Computed values

We ran HSE06 on r2SCAN geometries on a Ga atom (bonded to 5 O at 1.87 to 1.99 Å) in amorphous In-Ga oxide (In:Ga = 1:5) (defect-free, quenched sample 6) (remark: such values missed their lab check; a learned potential made the glass) and found that its C_Q (e²qQ/h) of ⁷¹Ga is -11.8 MHz.
When one impact of a neutral 35 eV Ar atom on half-monolayer O on Mo(110), (2×1) structure with O in threefold-coordinated hollow sites (incident along the normal, on a line that passes 0.97 Å from Mo 0.1 Å below the top and 1.70 Å from Mo at the top, slab at 0 K) is calculated with r2SCAN molecular dynamics (remark: one trajectory, not a mean), the final E_k(remaining atoms) at t = 362 fs is 7.18 eV, the final potential energy gain after 362 fs is 10.26 eV and the cumulative energy removed by heat-bath damping at the end of the run (t = 362 fs) is 9.37 eV.